DFT results

the Σ5 (001) twist grain boundary in L12 Al3Sc by RPBE (remark: not checked against measurements) -> σ_GB (grain boundary energy) 0.738 J/m2
Σ3 (11-1)//(-1-15) asymmetric [1-10] tilt boundary of a rock-salt ZrN bicrystal by PBEsol (remark: not checked against measurements; a lower structure may exist) -> σ_GB (grain boundary energy) 2.442 J/m2
asymmetric 48.9° grain boundary (1 -4 0)/(-10 -2 7) (Σ51) in bcc W by r2SCAN (remark: not checked against measurements) -> grain boundary formation energy 2.93 J/m2
the Σ25 (534)[11-2] symmetric tilt grain boundary in bcc Nb by PBEsol (remark: the same calculation in r2SCAN missed its lab check; may depend on the cell's size) -> σ_GB (grain boundary energy) 1.129 J/m2
asymmetrical (-1 1 11)/(-7 7 5) tilt grain boundary formed by a 55.9° relative rotation around [110] in the CsCl-type phase of NiAl by r2SCAN (remark: not checked against measurements) -> grain boundary formation energy 1.08 J/m2
the Σ83 (735)[11-2] symmetric tilt grain boundary in fluorite NiSi2 by RPBE (remark: not checked against measurements) -> σ_GB (grain boundary energy) 0.827 J/m2
Σ11(441)/(-2-25)[1-10] asymmetric tilt GB in fcc Ir by PBEsol (remark: the same calculation in r2SCAN missed its lab check) -> σ_GB (grain boundary energy) 1.563 J/m2
Σ17 (334)[1-10] symmetric tilt grain boundary in diamond-structure silicon by HSE06 (remark: not checked against measurements; may depend on the cell's size) -> σ_GB (grain boundary energy) 0.637 J/m2
Σ57 (227)[1-10] symmetric tilt grain boundary in fcc Al by RPBE (remark: the same calculation in r2SCAN missed its lab check) -> σ_GB (grain boundary energy) 0.349 J/m2
asymmetric 56° (-7 -3 2)/(-3 -1 6) GB in θ-phase CuAl2 by RPBE (remark: not checked against measurements) -> grain boundary formation energy 0.36 J/m2
bcc Ta Σ19[1-10](116) STGB by RPBE (remark: the same calculation in r2SCAN missed its lab check) -> σ_GB (grain boundary energy) 1.345 J/m2
the Σ3 (22-1)/(001)[1-10] asymmetric tilt grain boundary in bcc Mo by r2SCAN (remark: this method missed its lab check) -> σ_GB (grain boundary energy) 1.408 J/m2, boundary excess volume V_xs per unit area 0.16 Å
the (10-15)[1-210] symmetric tilt grain boundary in hcp Hf by r2SCAN (remark: this method missed its lab check) -> grain boundary formation energy 1.031 J/m2, V_xs/A 0.12 Å
(42-63) twin boundary in WC-type MoP by PBEsol (remark: not checked against measurements) -> σ_GB (grain boundary energy) 1.957 J/m2
Σ75 (7-51)[11-2] symmetric tilt grain boundary in fluorite CoSi2 by PBEsol (remark: not checked against measurements; may include another fault beside the boundary; a lower structure may exist; may depend on the cell's size) -> σ_GB (grain boundary energy) 1.128 J/m2
the Σ9 (114)[1-10] symmetric tilt grain boundary in bcc Fe by PBEsol (remark: the same calculation in r2SCAN missed its lab check) -> σ_GB (grain boundary energy) 1.666 J/m2
symmetric Σ17 (530) [001] tilt grain boundary in face-centered cubic gold by PBEsol (remark: the same calculation in r2SCAN missed its lab check) -> σ_GB (grain boundary energy) 0.540 J/m2
asymmetric 101° grain boundary (-1 -2 0)/(0 2 1) in C49 ZrSi2 by r2SCAN (remark: not checked against measurements) -> grain boundary formation energy 0.87 J/m2
Σ3 asymmetric tilt grain boundary joining (110) and (114) planes about a [1-10] tilt axis in CsCl-type RuAl by PBEsol (remark: not checked against measurements) -> σ_GB (grain boundary energy) 1.493 J/m2
the asymmetric 27.8° grain boundary (2 -8 7)/(-10 4 1) (Σ13) in fcc Rh by r2SCAN (remark: not checked against measurements) -> grain boundary formation energy 1.39 J/m2
(210) twin boundary in the monoclinic phase of HfO2 by HSE06 (remark: not checked against measurements; a lower structure may exist) -> σ_GB (grain boundary energy) 1.634 J/m2
the (10-11) twin boundary in WC-type WC by r2SCAN (remark: not checked against measurements) -> grain boundary formation energy 2.141 J/m2, V_xs/A 0.24 Å
Σ13 (320)[001] symmetric tilt grain boundary in rutile TiO2 by r2SCAN (remark: not checked against measurements; may depend on the cell's size) -> σ_GB (grain boundary energy) 1.063 J/m2, boundary excess volume V_xs per unit area 0.73 Å
[1-100] symmetric tilt grain boundary with boundary plane (11-29) in hcp Ru by r2SCAN (remark: this method missed its lab check) -> grain boundary formation energy 2.138 J/m2, V_xs/A 0.32 Å
(107) symmetric tilt grain boundary with tilt axis [010] in C11b MoSi2 by PBEsol (remark: not checked against measurements) -> σ_GB (grain boundary energy) 2.127 J/m2
the (10-11)[1-210] symmetric tilt grain boundary in AlB2-type TiB2 by RPBE (remark: not checked against measurements) -> σ_GB (grain boundary energy) 2.777 J/m2
Σ41 (443)[1-10] symmetric tilt grain boundary in CsCl-type RhAl by r2SCAN (remark: not checked against measurements; a lower structure may exist) -> grain boundary formation energy 1.683 J/m2, V_xs/A 0.51 Å
the Σ3 (22-1)/(001)[1-10] asymmetric tilt grain boundary in rock-salt TiC by r2SCAN (remark: not checked against measurements) -> σ_GB (grain boundary energy) 2.372 J/m2, boundary excess volume V_xs per unit area 0.29 Å
the Σ19 (331)[1-10] symmetric tilt grain boundary in diamond-cubic Ge by PBEsol (remark: not checked against measurements) -> σ_GB (grain boundary energy) 0.226 J/m2
the (22-41)[1-100] symmetric tilt grain boundary in hcp Ti by RPBE (remark: the same calculation in r2SCAN missed its lab check; may depend on the cell's size) -> σ_GB (grain boundary energy) 0.586 J/m2
asymmetric 50.1° grain boundary (2 -3 0)/(-2 8 -7) (Σ39) in CsCl-type IrAl by PBEsol (remark: not checked against measurements) -> grain boundary formation energy 1.59 J/m2
the (32-53) twin boundary in hcp Zr by RPBE (remark: the same calculation in r2SCAN missed its lab check; a lower structure may exist; may depend on the cell's size) -> σ_GB (grain boundary energy) 0.596 J/m2